First-principles data

At the DFT (LDA) level, Co3 Si1 (P63/mmc) shows an electronic DOS in a window of about ±0.4 eV centered on the Fermi energy of 1.388 states/eV per atom.

At the DFT-HSE06 level, a neutral La vacancy in Ga1 La1 Pd1 (P-6m2) (36-atom supercell) shows an electronic DOS in a window of about ±0.4 eV centered on the Fermi energy of 0.638 states/eV per atom.

At the AM05 level, a neutral Pd self-interstitial in In4 Pd3 Pt1 (R3) (32-atom supercell) shows an electronic DOS in a window of about ±0.4 eV centered on the Fermi energy of 0.305 states/eV per atom.

At the OFR2 level, Si3 Y5 (Fmmm) shows an electronic DOS in a window of about ±0.4 eV centered on the Fermi energy of 1.085 states/eV per atom.